AgAuInAlS2Se2 (C2) / MACE-MPA-0+D3(BJ) (machine-learned potential) (remark: doubtful: the cell and its end members may not have kept one structure) / enthalpy of mixing ΔH_mix from the C2 end members Au₂InAlS₂Se₂ and Ag₂InAlS₂Se₂ 7.700 meV/atom